At the HSE06 hybrid DFT level, Na2GeSiS4 [Pmn21] shows a net spin moment of 0.0 μB per atom.
At the r2SCAN meta-GGA level, NiPdPt2 [P4/mmm] shows a net spin moment of 0.5 μB per atom.
According to r2SCAN meta-GGA, Ca2FeCr2TiO8 [Pmn21] (remark: the magnetic order is undecided) has a net spin moment of 0.1 μB per atom.
According to HSEsol, Hf4AsN4Te [P-1] has a net spin moment of 0.0 μB per atom.
At the r2SCAN meta-GGA level, MgAlIO6 [P42nm] shows a net spin moment of 0.0 μB per atom.
At the r2SCAN meta-GGA level, yttrium nitride [Cmmm] shows a net spin moment of 0.0 μB per atom.
At the r2SCAN meta-GGA level, Cu18Ni4Te15 [P4mm] shows a net spin moment of 0.0 μB per atom.
According to r2SCAN+rVV10, RbBa2YTe4 [Cmmm] has a net spin moment of 0.0 μB per atom.
At the r2SCAN meta-GGA level, NaTa6C6 [I4/mmm] shows a net spin moment of 0.0 μB per atom.
At the r2SCAN meta-GGA level, tungsten(VI) oxide [P-3m1] shows a net spin moment of 0.0 μB per atom.
At the r2SCAN+rVV10 level, TlIn2(BO3)3 [C2/c] shows a net spin moment of 0.0 μB per atom.
At the r2SCAN meta-GGA level, Mn2Ir3Ge2 [I4/mmm] shows a net spin moment of 0.0 μB per atom.
According to r2SCANh, La3Bi2Ga3O12 [Ia-3d] has a net spin moment of 0.0 μB per atom.
At the r2SCAN meta-GGA level, Cu5Sn4 [Imm2] shows a net spin moment of 0.0 μB per atom.
At the r2SCAN meta-GGA level, Sc3Ir2Si3 [Cmcm] shows a net spin moment of 0.0 μB per atom.
According to r2SCAN meta-GGA, CdSc22TcSe24S24 [P1] (remark: the magnetic order is undecided) has a net spin moment of 0.0 μB per atom.
According to r2SCAN0, IrSi23O47F [Amm2] has a net spin moment of 0.0 μB per atom.
At the r2SCAN+rVV10 level, PbAc2Sc2S7 [Cmc21] shows a net spin moment of 0.0 μB per atom.
At the r2SCAN meta-GGA level, Y4Hf4N9 [Immm] shows a net spin moment of 0.0 μB per atom.
According to r2SCAN meta-GGA, La3Mg3Ni2Rh [P-62m] has a net spin moment of 0.0 μB per atom.
According to r2SCAN meta-GGA, Na2Zr7N10 [C2/m] has a net spin moment of 0.0 μB per atom.
According to r2SCAN meta-GGA, Ti8Ga5N4 [P-6m2] has a net spin moment of 0.0 μB per atom.
At the r2SCAN meta-GGA level, K3LaAs2 [Ibam] shows a net spin moment of 0.0 μB per atom.
At the r2SCANh level, KBaPtInTe4 [I4/mcm] shows a net spin moment of 0.0 μB per atom.